{"formula": "Zr6Sn2O", "sg": "P4/mnc", "case": "hafnium substitutional on zirconium (13-fold site), 1 out of 24", "xc": "r2SCAN+SOC", "electronic density of states near the Fermi level (within about 0.4 eV) [states/eV per atom]": 0.636}
{"formula": "NbPd14Ag", "sg": "P4/mmm", "xc": "LDA", "electronic density of states near the Fermi level (within about 0.4 eV) [states/eV per atom]": 1.143}
{"formula": "Au12CuIn3", "sg": "Amm2", "case": "neutral nitrogen at an interstitial site, supercell of 32 atoms", "xc": "HSE06", "electronic density of states near the Fermi level (within about 0.4 eV) [states/eV per atom]": 0.247}
{"formula": "6R-tantalum(IV) sulfide", "sg": "R3m", "case": "iodine substitutional on sulfur (site 1 of 4), 25% I substitution", "xc": "vdW-DF-C09", "electronic density of states near the Fermi level (within about 0.4 eV) [states/eV per atom]": 0.558}